Simulation summary

Within ωB97M-V//r2SCAN+rVV10, HCl on 1 ML H-capped 4H-SiC(0001) (one H atop each top Si) (associative (non-dissociative) adsorption at 1.02 nm⁻²) (remark: not checked against measurements) is found to have an adsorption energy, negative when adsorption is favourable of -0.12 eV.